Simulation summary

HSE06 hybrid DFT run on monoclinic HfO2 in P21/c, Ru on Hf's site, charge +1, spin 3/2, about C1 symmetry, nucleus: O with 1 Ru at 1.93 Å and 2 Hf at 2.11 Å, 1.93 Å from the atom with the most spin finished: principal component of A(¹⁷O) with the smallest absolute value = -2.11 MHz, intermediate-magnitude principal value of the ¹⁷O hyperfine tensor = 4.38 MHz, largest-magnitude principal value of the ¹⁷O hyperfine tensor = -13.2 MHz, core contribution to the ¹⁷O Fermi contact term = 3.71 MHz
HSE06 hybrid DFT run on α-quartz SiO2 in P3221, N on O's site next to interstitial H, charge +1, spin 1/2, about C1 symmetry, nucleus: O with 2 Si at 1.61 to 1.62 Å, 3.26 Å from the atom with the most spin finished: principal component of A(¹⁷O) with the smallest absolute value = -1.16 MHz, intermediate-magnitude principal value of the ¹⁷O hyperfine tensor = -1.19 MHz, largest-magnitude principal value of the ¹⁷O hyperfine tensor = -4.61 MHz, core contribution to the ¹⁷O Fermi contact term = 0.70 MHz
HSE06 hybrid DFT run on monoclinic zirconia in No. 14, carbon interstitial (C_i), charge +3, spin 1/2, about C1 symmetry, nucleus: O with 4 Zr at 2.12 to 2.27 Å, 3.02 Å from the atom with the most spin (remark: this charge is never the stable one) finished: principal component of A(¹⁷O) with the smallest absolute value = -2.58 MHz, intermediate-magnitude principal value of the ¹⁷O hyperfine tensor = -2.65 MHz, largest-magnitude principal value of the ¹⁷O hyperfine tensor = -11.5 MHz, core contribution to the ¹⁷O Fermi contact term = 2.20 MHz
HSE06 hybrid DFT run on alpha-alumina in No. 167, pair made of silicon substituting for aluminum and the hydrogen interstitial (Si_Al–H_i), charge +1, spin 1/2, about C1 symmetry, nucleus: O with 4 Al at 1.85 to 2.00 Å and 1 H at 2.03 Å, 2.03 Å from the atom with the most spin (remark: this charge is never the stable one) finished: principal component of A(¹⁷O) with the smallest absolute value = -31.0 MHz, intermediate-magnitude principal value of the ¹⁷O hyperfine tensor = -31.1 MHz, largest-magnitude principal value of the ¹⁷O hyperfine tensor = -60.9 MHz, core contribution to the ¹⁷O Fermi contact term = 7.40 MHz
HSE06 hybrid DFT run on HfZrO4 in Pc, interstitial O next to interstitial O, polar orthorhombic phase, Hf and Zr in alternate (001) planes, charge -1, spin 1/2, about C1 symmetry, nucleus: O with 1 O at 1.43 Å, 2 Zr at 2.09 to 2.14 Å and 1 Hf at 2.69 Å, part of the defect, 3.09 Å from the atom with the most spin (remark: this charge is never the stable one) finished: principal component of A(¹⁷O) with the smallest absolute value = 0.41 MHz, intermediate-magnitude principal value of the ¹⁷O hyperfine tensor = 0.52 MHz, largest-magnitude principal value of the ¹⁷O hyperfine tensor = -0.56 MHz, core contribution to the ¹⁷O Fermi contact term = 0.04 MHz
HSE06 hybrid DFT run on ZnO (zinc oxide), pair made of aluminum substituting for zinc and a zinc vacancy defect (Al_Zn–Vac_Zn), charge +1, spin 1, about Cs symmetry, nucleus: O with 4 Zn at 1.95 to 1.98 Å, 3.03 Å from the atom with the most spin, mean of 2 alike finished: principal component of A(¹⁷O) with the smallest absolute value = 0.90 MHz, intermediate-magnitude principal value of the ¹⁷O hyperfine tensor = 0.94 MHz, largest-magnitude principal value of the ¹⁷O hyperfine tensor = -7.26 MHz, core contribution to the ¹⁷O Fermi contact term = 2.25 MHz